formula	symmetry	case	theory	remark	result
Al on Mo's site in a stack of monoclinic HfO2(010) between Mo(110) electrodes with 5.6 more O per nm²	-	electrode termination layer at interface 1, bonded to 9 Mo and 2 O atoms, sheet density 9.4×10¹³/cm²	r2SCAN meta-GGA	one site in one model; not checked against measurements	formation energy at the electrode's Fermi level (against fcc Al and bcc Mo) -1.16 eV
Lu₄Rh₇Ge₆	Im3̄m	r2SCAN lattice parameters and atomic positions	LAK + Boltzmann transport with a constant mean free path	not checked against measurements	transverse orbital magnetoresistance Δρ/ρ (averaged over three axes, with field times mean free path at 100 T nm) 2.6 %; transverse orbital magnetoresistance Δρ/ρ (averaged over three axes, with field times mean free path at 1000 T nm) 60 %; longitudinal orbital magnetoresistance Δρ/ρ (averaged over three axes, with field times mean free path at 100 T nm) 1.3 %; longitudinal orbital magnetoresistance Δρ/ρ (averaged over three axes, with field times mean free path at 1000 T nm) 19 %
5-coordinated surface site of GaF₃ (011̄2)	-	reaction Ga* + F* + Hacac(g) → Ga(acac)* + HF(g) at a top Ga atom (originally bonded to 5 F), simulation cell with a 2.01 nm² cross-section parallel to the surface	RPBE//r2SCAN+rVV10	not checked against measurements	reaction energy of the ligand's uptake -0.17 eV
gas-phase reaction Pt(acnac)2 → Pt(acnac) + acnac	-	acnac: 4-methylamino-3-penten-2-onato	ωB97M-V//PBE0-D3(BJ)	not checked against measurements	bond dissociation enthalpy at 298 K 465.7 kJ/mol; Gibbs energy of reaction at 298 K and 1 bar 393 kJ/mol; Gibbs energy of reaction at 500 K and 1 bar 342 kJ/mol; Gibbs energy of reaction at 700 K and 1 bar 293 kJ/mol
Mo((CH3)3CNH2)((CH3)3CN)N adsorbed on Mo/N-terminated β-Mo2N(001)	-	-	r2SCAN+rVV10//rev-vdW-DF2	the same calculation in rev-vdW-DF2 missed its lab check	formation energy (against Mo(s), CH4(g), NH3(g) and H2(g)) 3.86 eV
rearranged form of bare β-Ga2O3(010), after replacing 7.3 O per nm² by S	-	reaction O(surface) + 1/2 S2(g) → S(surface) + 1/2 O2(g), simulation cell with a 1.37 nm² cross-section parallel to the surface	RPBE//r2SCAN+rVV10	not checked against measurements; a rebuilt layer, which a real surface needn't reach	mean reaction energy (from zero up to this coverage) 0.91 eV
4H-SiC	P6₃mc	P-vacancy pair (P_Si–V_C), most stable configuration of each charge state	HSE06 hybrid DFT	not checked against measurements	relaxation volume (charge -1, Fermi level at the valence band top) -2.3 Å³; relaxation volume (charge -1, Fermi level at the conduction band bottom) -2.7 Å³; slope of the formation energy with tensile biaxial strain in the (001) plane (charge -1, Fermi level at the valence band top) 144 meV/%; slope of the formation energy with tensile strain under uniaxial stress along [100] (charge -1, Fermi level at the valence band top, minimum over orientations) -73 meV/%; slope of the formation energy with tensile strain under uniaxial stress along [100] (charge -1, Fermi level at the valence band top, maximum over orientations) 180 meV/%
β-Si₃N₄	P6₃/m	Si-site Ge (Ge_Si), μ_tot(q = -1) = 1 μB, μ_tot(q = -2) = 0 μB	HISS	one charge is never the lowest (negative U); it has rearranged away from the named sites; one vibration describes it poorly; such values missed their lab check	Huang Rhys factor (charge -1, from the geometry of charge -2) 46; effective phonon energy (charge -1, along the -1/-2 configuration coordinate) 38 meV; Huang Rhys factor (charge -2, from the geometry of charge -1) 100; effective phonon energy (charge -2, along the -1/-2 configuration coordinate) 27 meV; emission width at 0 K (hole capture at charge -2) 0.50 eV
the aqueous cleavage of the Si-O bond of Si(OH)3-OSiF3 (a cluster model of SiO2) by OH⁻	-	3 further explicit waters, etchant at 1 mol/L, associative path	r2SCAN-D4/SMD//B3LYP-D4	this method missed its lab check	Gibbs energy barrier at 25 °C (largest rise from the reactants or any minimum reached first) 50.9 kJ/mol; log10 of the Eyring rate per bond in s⁻¹ (25 °C, 1 mol/L of etchant) 3.9
tetragonal rutile SnO₂	-	Al-vacancy pair (Al_Sn–V_O), most stable configuration of each charge state	HSEsol	its two charges lie on unlike sites or axes; one charge would lose its carrier to a band; not checked against measurements	transition level above valence band (+2/+1) -0.01 eV; pressure coefficient of the transition level's height above the valence band (+2/+1) -8 meV/GPa; pressure coefficient of the transition level's depth below the conduction band (+2/+1) 61 meV/GPa
Al	Fm-3m	F-F pair (F off-centre on a vacant Al site), 108-site supercell, 2.56 Å apart, on lattice sites 2.82 Å apart, sharing no host neighbours, one F beside 2 Al, one F beside 3 Al	r2SCAN meta-GGA	this method missed its lab check on indium's pairs in Cu and Ag; may include binding to the vacancy beside F; the interaction reaches far, so further shells and periodic images may matter	binding energy (positive if they attract) 0.816 eV
clean p(2×2) Ge(100) with tilted (buckled) surface dimers and adsorbed NH₃	-	adsorbed as the whole molecule, 0.78 per square nanometre	HSE06-D3//r2SCAN+rVV10	the same calculation in r2SCAN+rVV10 missed its lab check	adsorption energy (negative if bound) -1.20 eV